When the reaction nPrCOOH → C4H7O2* + H* (by O-H scission; nPrCOOH = butanoic acid) on a-Al$_{2}$O$_{3}$ with an OH site density of 7.2 sites/nm² (1.11 nm² cell, gas at 10 Pa) is calculated with transition-state theory on rev-vdW-DF2//r²SCAN+rVV10 (remark: this method missed its lab check on sticking probabilities; one patch of a glass that a learned potential made; the slab has a lower form; with estimated vibrations), the log10 of the rate constant of the reaction from the adsorbed state in s⁻¹ (250 °C) is 10.6.

We ran CCSD(T)//ωB97X-D3(BJ) on SiClBr$_{2}$⁺ formation from gas-phase SiClBr$_{3}$ (e⁻ + SiClBr$_{3}$ → SiClBr$_{2}$⁺ + Br + 2e⁻) (remark: not checked against measurements) and found that its thermochemical threshold energy at 0 K is 11.45 eV.

We ran r²SCAN+rVV10 on an isolated GaN(0001) slab of 10 cation planes built from the P6_3mc wurtzite phase (2×2 cell, with 3 × (OH⁻ added on the positive face and H⁺ added on the negative face) per 35 Å² cell) (remark: not checked against measurements) and found that its change from the bulk in the spacing between cation layers 7 and 8 (counted from the polarization's positive face) is -0.1 %, its change from the bulk in the spacing between cation layers 8 and 9 (counted from the polarization's positive face) is -0.1 % and its change from the bulk in the spacing between cation layers 9 and 10 (counted from the polarization's positive face) is 0.2 %.

We ran PBEsol on 6H-CaAlSi (P6$_{3}$/mmc) (r2SCAN structure) and found that its mean Fermi velocity is 6.01 ×10⁵ m/s.